According to r2SCAN meta-GGA, the (100) surface of D022 Pt3V (I4/mmm, tetragonal) (3.8 Å film) (remark: doubtful) has a workfunction of 5.42 eV.